DFT (PBE) predicts that Si<sub>3</sub>GeAs<sub>4</sub>O<sub>2</sub> (P1) (remark: doubtful: it includes the strain energy of another functional's geometry) has a Si<sub>2</sub>As<sub>2</sub>O–Ge<sub>2</sub>As<sub>2</sub>O mixing energy (Cmc21 endmembers as reference) of -3.126 meV per atom.